Compound, Symmetry, System, Method, Remark, Result
bulk 2H-WSe₂, "P6₃/mmc, #194", "migration of the Cr interstitial, q = +1, unpaired electrons: 5", r2SCAN, -, energy barrier for migration within the (0 0 1) plane 0.67 eV
monoclinic HfO₂, -, Ca on the Hf site adjacent to Sn on the Hf site (Ca_Hf–Sn_Hf), HSE06, the host may rearrange around Ca_Hf–Sn_Hf(0), total magnetic moment in charge state 0 0 μB
alpha-Sr₃(PO₄)₂, "R3̄m, #166", "F on the O site (F_O), site 6c at 0 0 0.33, in the growth that favours it most", r²SCAN with HSE06 band edges, further charges may be stable, defect formation energy at mid-gap 1.58 eV
Ba3TeS2, P-3m1, "(10-10) surface, ending in Ba (out of BaS) over S (out of BaS) and BaTe", r²SCAN+rVV10, -, energy of filled surface states above the top of the valence band 0.34 eV; lowest empty surface level below the bottom of the conduction band 0.29 eV; average surface stress (fxx + fyy)/2 (positive in tension) 0.1 N/m
tetragonal Bi₃O₂S₃, "I4/mmm, #139", "(116) surface plane, terminated by Bi₂S over Bi, from the bulk band edges", HSE06, -, valence band maximum below the vacuum level 4.80 eV
rhombohedral HfZrCN, "R3m, #160", "(101̄1) surface plane, terminated by a half layer of N over Hf", r2SCAN, -, work function 3.67 eV
rhombohedral K₂Pb(OH)₆, "R3̄, #148", "O vacancy (V_O), in equilibrium with the phases into which the crystal would decompose", r²SCAN with HSE06 band edges, further charges may be stable, formation energy E_f of the defect with charge +2 for a Fermi level at the top of the valence band -3.02 eV; formation energy E_f of the defect with charge +1 for a Fermi level at the top of the valence band -0.89 eV; formation energy E_f of the defect with charge 0 for a Fermi level at the top of the valence band 2.48 eV
orthorhombic La₃NbO₇, "Cmcm, #63", "(001) surface plane, terminated by 2 O over LaNb, from the bulk band edges", HSE06, -, valence band maximum below the vacuum level 6.73 eV
orthorhombic Ti₅Te, "Cmmm, #65", "(001) surface plane, terminated by Ti₂Te over 3 Ti", r2SCAN, -, work function 3.25 eV
ZnSiP₀.₇₅As₁.₂₅, "I4̄2d, #122", disordered solid solution, r2SCAN, -, "mixing energy 6.9 meV atom⁻¹; interaction parameter Ω 0.059 eV per shared site; mass per unit volume 4.27 g/cm3; deviation from Vegard's law, (V − V_Vegard)/V_Vegard -0.1 %"
zincblende ZnSe, -, "Ti in an interstitial position (Tiᵢ), in the growth that favours it most", r²SCAN with HSE06 band edges, further charges may be stable, defect formation energy at mid-gap 2.11 eV
CoSbS, P213, "(110) surface, ending in half a plane of S over Co, from the bulk band edges", HSE06, -, valence band maximum below the vacuum level 5.49 eV